First-principles data

an isolated neutral Ar–Rh atom pair (most stable electronic state found, E = 0 for the dissociated atoms) was studied in scalar-relativistic LDA (remark: not checked against measurements), where its interaction energy (1.2 Å apart) equals 43.57 eV, its interaction energy (1.3 Å apart) equals 27.77 eV, its interaction energy (1.4 Å apart) equals 17.51 eV, its interaction energy (1.5 Å apart) equals 10.81 eV, its interaction energy (1.6 Å apart) equals 6.452 eV and its interaction energy (1.8 Å apart) equals 1.696 eV.
an isolated pair of neutral P and Ge atoms (lowest electronic state found, relative to the separate atoms) was studied in scalar-relativistic CCSD(T) (remark: not checked against measurements), where its interaction energy (1.8 Å apart) equals -1.945 eV and its interaction energy (2 Å apart) equals -2.959 eV.
Within scalar-relativistic ωB97M-V, an isolated neutral B–Re atom pair (most stable electronic state found, E = 0 for the dissociated atoms) (remark: not checked against measurements) is found to have an interaction energy (0.5 Å apart) of 583.3 eV and an interaction energy (0.6 Å apart) of 326.6 eV.
an isolated neutral Ar–Pt atom pair (most stable electronic state found, E = 0 for the dissociated atoms) was studied in scalar-relativistic ωB97M-V (remark: not checked against measurements; lacks spin-orbit coupling, which matters here), where its interaction energy (2.8 Å apart) equals 0.030 eV.
an isolated neutral Hg–Pb atom pair (most stable electronic state found, E = 0 for the dissociated atoms) was studied in scalar-relativistic PBE0 (remark: not checked against measurements), where its interaction energy (0.45 Å apart) equals 8443.5 eV, its interaction energy (0.5 Å apart) equals 5904.0 eV, its interaction energy (0.6 Å apart) equals 3145.2 eV, its interaction energy (0.7 Å apart) equals 1799.5 eV, its interaction energy (0.8 Å apart) equals 1069.5 eV and its interaction energy (0.9 Å apart) equals 657.4 eV.
an isolated neutral Y–Re atom pair (most stable electronic state found, E = 0 for the dissociated atoms) was studied in scalar-relativistic Hartree-Fock (remark: not checked against measurements), where its interaction energy (0.8 Å apart) equals 612.5 eV, its interaction energy (0.9 Å apart) equals 373.1 eV and its interaction energy (1 Å apart) equals 229.5 eV.
Within scalar-relativistic CCSD(T), an isolated neutral Mn–Tl atom pair (most stable electronic state found, E = 0 for the dissociated atoms) (remark: not checked against measurements; lacks spin-orbit coupling, which matters here) is found to have an interaction energy (1 Å apart) of 184.9 eV, an interaction energy (1.1 Å apart) of 122.7 eV, an interaction energy (1.2 Å apart) of 82.87 eV, an interaction energy (1.3 Å apart) of 56.32 eV, an interaction energy (1.4 Å apart) of 38.59 eV and an interaction energy (1.5 Å apart) of 25.85 eV.
an isolated neutral Rh–I atom pair (most stable electronic state found, E = 0 for the dissociated atoms) was studied in scalar-relativistic Hartree-Fock (remark: not checked against measurements), where its interaction energy (0.35 Å apart) equals 8983.7 eV, its interaction energy (0.4 Å apart) equals 6213.5 eV, its interaction energy (0.45 Å apart) equals 4500.0 eV, its interaction energy (0.5 Å apart) equals 3353.4 eV, its interaction energy (0.6 Å apart) equals 1916.4 eV and its interaction energy (0.7 Å apart) equals 1109.3 eV.
Within scalar-relativistic Hartree-Fock, an isolated neutral Fe–Kr atom pair (most stable electronic state found, E = 0 for the dissociated atoms) (remark: not checked against measurements) is found to have an interaction energy (0.6 Å apart) of 866.8 eV, an interaction energy (0.7 Å apart) of 511.8 eV, an interaction energy (0.8 Å apart) of 307.8 eV, an interaction energy (0.9 Å apart) of 188.2 eV, an interaction energy (1 Å apart) of 121.0 eV and an interaction energy (1.1 Å apart) of 79.19 eV.
an isolated pair of neutral Li and Be atoms (lowest electronic state found, relative to the separate atoms) was studied in scalar-relativistic MP2 (remark: not checked against measurements), where its interaction energy (2 Å apart) equals 0.315 eV and its interaction energy (2.2 Å apart) equals -0.051 eV.
Within scalar-relativistic Hartree-Fock, an isolated neutral Ge–Rh atom pair (most stable electronic state found, E = 0 for the dissociated atoms) (remark: not checked against measurements) is found to have an interaction energy (1.3 Å apart) of 39.90 eV, an interaction energy (1.4 Å apart) of 24.66 eV, an interaction energy (1.5 Å apart) of 15.15 eV, an interaction energy (1.6 Å apart) of 9.225 eV, an interaction energy (1.8 Å apart) of 3.193 eV and an interaction energy (2 Å apart) of 0.815 eV.
an isolated pair of neutral Br and Rb atoms (lowest electronic state found, relative to the separate atoms) was studied in scalar-relativistic PBE0 (remark: not checked against measurements), where its interaction energy (0.7 Å apart) equals 650.4 eV, its interaction energy (0.8 Å apart) equals 401.8 eV, its interaction energy (0.9 Å apart) equals 262.6 eV, its interaction energy (1 Å apart) equals 176.9 eV, its interaction energy (1.1 Å apart) equals 120.6 eV and its interaction energy (1.2 Å apart) equals 82.71 eV.
an isolated neutral Na–Br atom pair (most stable electronic state found, E = 0 for the dissociated atoms) was studied in scalar-relativistic MP2 (remark: not checked against measurements), where its interaction energy (1.8 Å apart) equals -0.004 eV and its interaction energy (2 Å apart) equals -2.391 eV.
Within scalar-relativistic CCSD(T), an isolated neutral Zn–Kr atom pair (most stable electronic state found, E = 0 for the dissociated atoms) (remark: not checked against measurements) is found to have an interaction energy (0.8 Å apart) of 317.6 eV, an interaction energy (0.9 Å apart) of 190.3 eV, an interaction energy (1 Å apart) of 119.7 eV, an interaction energy (1.1 Å apart) of 78.03 eV, an interaction energy (1.2 Å apart) of 52.04 eV and an interaction energy (1.3 Å apart) of 35.20 eV.
an isolated neutral F–Bi atom pair (most stable electronic state found, E = 0 for the dissociated atoms) was studied in scalar-relativistic CCSD(T) (remark: not checked against measurements; lacks spin-orbit coupling, which matters here), where its interaction energy (0.9 Å apart) equals 149.9 eV, its interaction energy (1 Å apart) equals 94.27 eV, its interaction energy (1.1 Å apart) equals 57.29 eV, its interaction energy (1.2 Å apart) equals 33.55 eV, its interaction energy (1.3 Å apart) equals 18.57 eV and its interaction energy (1.4 Å apart) equals 9.226 eV.
an isolated neutral O–Pt atom pair (most stable electronic state found, E = 0 for the dissociated atoms) was studied in scalar-relativistic LDA (remark: not checked against measurements; lacks spin-orbit coupling, which matters here), where its interaction energy (1.4 Å apart) equals -2.324 eV and its interaction energy (1.5 Å apart) equals -4.892 eV.
an isolated neutral Ti–Sn atom pair (most stable electronic state found, E = 0 for the dissociated atoms) was studied in scalar-relativistic PBE0 (remark: not checked against measurements), where its interaction energy (2 Å apart) equals 1.460 eV, its interaction energy (2.2 Å apart) equals -0.402 eV and its interaction energy (2.4 Å apart) equals -1.503 eV.
an isolated neutral Ar–La atom pair (most stable electronic state found, E = 0 for the dissociated atoms) was studied in scalar-relativistic MP2 (remark: not checked against measurements), where its interaction energy (1.5 Å apart) equals 30.50 eV, its interaction energy (1.6 Å apart) equals 22.05 eV, its interaction energy (1.8 Å apart) equals 11.21 eV, its interaction energy (2 Å apart) equals 5.742 eV, its interaction energy (2.4 Å apart) equals 1.495 eV and its interaction energy (2.6 Å apart) equals 0.781 eV.
an isolated neutral C–Ar atom pair (most stable electronic state found, E = 0 for the dissociated atoms) was studied in scalar-relativistic Hartree-Fock (remark: not checked against measurements), where its interaction energy (0.1 Å apart) equals 8162.1 eV, its interaction energy (0.125 Å apart) equals 5749.4 eV, its interaction energy (0.15 Å apart) equals 4266.9 eV, its interaction energy (0.2 Å apart) equals 2582.3 eV, its interaction energy (0.25 Å apart) equals 1663.6 eV and its interaction energy (0.3 Å apart) equals 1112.8 eV.
an isolated neutral Ca–Hg atom pair (most stable electronic state found, E = 0 for the dissociated atoms) was studied in scalar-relativistic PBE0 (remark: not checked against measurements), where its interaction energy (0.3 Å apart) equals 9119.3 eV, its interaction energy (0.35 Å apart) equals 6131.8 eV, its interaction energy (0.4 Å apart) equals 4231.2 eV, its interaction energy (0.45 Å apart) equals 2994.7 eV, its interaction energy (0.5 Å apart) equals 2178.0 eV and its interaction energy (0.6 Å apart) equals 1231.1 eV.
an isolated neutral F–Cr atom pair (most stable electronic state found, E = 0 for the dissociated atoms) was studied in scalar-relativistic CCSD(T) (remark: not checked against measurements; less sure, as one determinant describes the pair poorly), where its interaction energy (0.2 Å apart) equals 4407.7 eV.
Within scalar-relativistic Hartree-Fock, an isolated neutral N–Cl atom pair (most stable electronic state found, E = 0 for the dissociated atoms) (remark: not checked against measurements) is found to have an interaction energy (0.1 Å apart) of 8956.0 eV, an interaction energy (0.125 Å apart) of 6300.6 eV, an interaction energy (0.15 Å apart) of 4669.2 eV, an interaction energy (0.2 Å apart) of 2812.8 eV, an interaction energy (0.25 Å apart) of 1800.3 eV and an interaction energy (0.3 Å apart) of 1197.1 eV.
an isolated neutral Kr–Rb atom pair (most stable electronic state found, E = 0 for the dissociated atoms) was studied in scalar-relativistic MP2 (remark: not checked against measurements), where its interaction energy (0.7 Å apart) equals 677.0 eV, its interaction energy (0.8 Å apart) equals 425.9 eV, its interaction energy (0.9 Å apart) equals 283.6 eV, its interaction energy (1 Å apart) equals 194.5 eV, its interaction energy (1.1 Å apart) equals 135.4 eV and its interaction energy (1.2 Å apart) equals 96.17 eV.
Within scalar-relativistic LDA, an isolated neutral F–Mg atom pair (most stable electronic state found, E = 0 for the dissociated atoms) (remark: not checked against measurements) is found to have an interaction energy (0.4 Å apart) of 536.1 eV, an interaction energy (0.45 Å apart) of 384.3 eV, an interaction energy (0.5 Å apart) of 282.0 eV, an interaction energy (0.6 Å apart) of 163.2 eV, an interaction energy (0.7 Å apart) of 104.0 eV and an interaction energy (0.8 Å apart) of 70.52 eV.
Within scalar-relativistic PBE0, an isolated pair of neutral Au atoms (lowest electronic state found, relative to the separate atoms) (remark: not checked against measurements) is found to have an interaction energy (0.45 Å apart) of 8147.8 eV, an interaction energy (0.5 Å apart) of 5648.0 eV, an interaction energy (0.6 Å apart) of 2933.1 eV, an interaction energy (0.7 Å apart) of 1641.3 eV, an interaction energy (0.8 Å apart) of 958.1 eV and an interaction energy (0.9 Å apart) of 578.2 eV.
an isolated neutral C–Ca atom pair (most stable electronic state found, E = 0 for the dissociated atoms) was studied in scalar-relativistic r²SCAN (remark: not checked against measurements), where its interaction energy (0.35 Å apart) equals 811.7 eV, its interaction energy (0.4 Å apart) equals 585.3 eV, its interaction energy (0.45 Å apart) equals 437.1 eV, its interaction energy (0.5 Å apart) equals 334.8 eV, its interaction energy (0.6 Å apart) equals 199.9 eV and its interaction energy (0.7 Å apart) equals 116.0 eV.
an isolated neutral N–Ga atom pair (most stable electronic state found, E = 0 for the dissociated atoms) was studied in scalar-relativistic r²SCAN (remark: not checked against measurements), where its interaction energy (0.125 Å apart) equals 10348.4 eV, its interaction energy (0.15 Å apart) equals 7454.6 eV, its interaction energy (0.2 Å apart) equals 4225.3 eV, its interaction energy (0.25 Å apart) equals 2638.0 eV, its interaction energy (0.3 Å apart) equals 1776.7 eV and its interaction energy (0.35 Å apart) equals 1241.5 eV.
an isolated neutral Li–Br atom pair (most stable electronic state found, E = 0 for the dissociated atoms) was studied in scalar-relativistic Hartree-Fock (remark: not checked against measurements), where its interaction energy (0.1 Å apart) equals 7371.9 eV, its interaction energy (0.125 Å apart) equals 5121.7 eV, its interaction energy (0.15 Å apart) equals 3711.0 eV, its interaction energy (0.2 Å apart) equals 2119.5 eV, its interaction energy (0.25 Å apart) equals 1326.0 eV and its interaction energy (0.3 Å apart) equals 895.3 eV.
an isolated neutral Li–K atom pair (most stable electronic state found, E = 0 for the dissociated atoms) was studied in scalar-relativistic ωB97M-V (remark: not checked against measurements), where its interaction energy (0.05 Å apart) equals 11633.2 eV, its interaction energy (0.07 Å apart) equals 7421.5 eV, its interaction energy (0.1 Å apart) equals 4421.1 eV, its interaction energy (0.125 Å apart) equals 3125.1 eV, its interaction energy (0.15 Å apart) equals 2327.1 eV and its interaction energy (0.2 Å apart) equals 1432.3 eV.
an isolated neutral N–Hg atom pair (most stable electronic state found, E = 0 for the dissociated atoms) was studied in scalar-relativistic ωB97M-V (remark: not checked against measurements), where its interaction energy (0.2 Å apart) equals 8792.2 eV, its interaction energy (0.25 Å apart) equals 5451.4 eV, its interaction energy (0.3 Å apart) equals 3553.1 eV, its interaction energy (0.35 Å apart) equals 2390.0 eV, its interaction energy (0.4 Å apart) equals 1667.6 eV and its interaction energy (0.45 Å apart) equals 1200.9 eV.
an isolated pair of neutral Ni and Os atoms (lowest electronic state found, relative to the separate atoms) was studied in scalar-relativistic Hartree-Fock (remark: not checked against measurements; lacks spin-orbit coupling, which matters here), where its interaction energy (1.6 Å apart) equals 11.80 eV, its interaction energy (1.8 Å apart) equals 5.213 eV and its interaction energy (2 Å apart) equals 2.226 eV.
Within scalar-relativistic MP2, an isolated neutral He–Na atom pair (most stable electronic state found, E = 0 for the dissociated atoms) (remark: not checked against measurements) is found to have an interaction energy (2 Å apart) of 0.347 eV, an interaction energy (2.2 Å apart) of 0.250 eV, an interaction energy (2.4 Å apart) of 0.188 eV, an interaction energy (2.6 Å apart) of 0.142 eV, an interaction energy (2.8 Å apart) of 0.106 eV and an interaction energy (3 Å apart) of 0.078 eV.